Simulation summary

| Compound | Space group | Functional | Remark | ΔEf [eV per atom] |
|---|---|---|---|---|
| Ba3Hf2Se8Sr | C2, no. 5 | MACE-MPA-0 (machine-learned potential) | - | -1.71 |
| Al2InN5Sc2 | Imm2, no. 44 | SG4 | doubtful: it includes the strain energy of another functional's geometry | -1.11 |
| Al3Nb2Ni | P63/mmc, no. 194 | HSE06 | - | -0.59 |
| In2SSiTe2 | P3m1, no. 156 | HSE06 | - | -0.13 |
| CdCu2SnTe3Se | Cm | LDA | doubtful: it includes the strain energy of another functional's geometry | -0.18 |
| Cu2Lu2S3Se3Sr2 | Cm, no. 8 | r2SCAN | - | -1.85 |
| AuCa4Zn | P4/mmm, no. 123 | LDA | - | -0.38 |
| Ba2LaO4Sr | C2/m, no. 12 | SOGGA | - | -2.73 |
| AsPTe3 | P2/m, no. 10 | PET-MAD-S 1.6+D3(BJ) (machine-learned potential) | - | 0.08 |
| Ca4NiPdRh2Zn2 | Cm, no. 8 | PBEsol | - | -0.44 |
| C4Hf3Zr | P-6m2, no. 187 | rVV10 | - | -0.75 |
| AuIn2Zn | P63/mmc, no. 194 | r2SCAN | - | -0.07 |